Ag2 F8 Na5 (Immm) by r2SCAN meta-GGA -> theoretical density 3.98 g/cm^3, decomposition energy (negative if stable) 30 meV per atom, atomisation energy per atom 3.58 eV per atom, total DOS at the Fermi energy 0.06 per eV per atom
Pt1 Rb2 Te2 (Immm) by DFT (PBE) -> theoretical density 5.67 g/cm^3, atomisation energy per atom 3.19 eV per atom
La2 Na1 O6 Ru1 (P2<sub>1</sub>/c) by r2SCAN meta-GGA -> theoretical density 6.20 g/cm^3, decomposition energy (negative if stable) -39 meV per atom, atomisation energy per atom 5.87 eV per atom
Au1 Cl5 Ga1 (C2) by r2SCAN+D4 -> theoretical density 3.65 g/cm^3, decomposition energy (negative if stable) 23 meV per atom